Computed values

compound	case	functional	remark	segregation energy from a substitutional site in bulk Mo (negative if bound) (most stable site) [eV]
Zr at the Σ19 (116)[1-10] symmetric tilt grain boundary in bcc Mo	one solute atom per 0.61 nm²	DFT (r2SCAN)	this method missed its lab check	-1.42
interfacial Pd in the Mo(110)/Ti-TiN(111) coincidence interface (Ti-terminated TiN)	1 solute per 0.98 nm², 14:13 surface unit cell match, twist angle 0.8°, TiN strain 0.2% and -2.7%	RPBE	not checked against measurements; an idealized interface, with no sites tried inside the TiN	-0.73